Simulation summary

KSr2Ti2OsO9 (P21/m) by r2SCAN+U => D_calc 5.96 g/cm^3, formation energy with respect to competing phases 0 meV atom⁻¹
hexagonal MnO₄Pb₃ (P6₃/m, No. 176) by r2SCAN+U+rVV10 => E_f -1.42 eV per atom
rhombohedral Be₁₄Mn₃Zr₂ (R3̄m, No. 166) by r2SCAN meta-GGA => D_calc 3.92 g/cm^3, formation energy with respect to competing phases 137 meV atom⁻¹, cohesive energy (E_coh) 4.02 eV per atom, density of states at the Fermi level 0.36 per eV per atom
tetragonal AgInMgTe₄Zn (I4̄, No. 82) by r2SCAN+rVV10 => E_f -0.54 eV per atom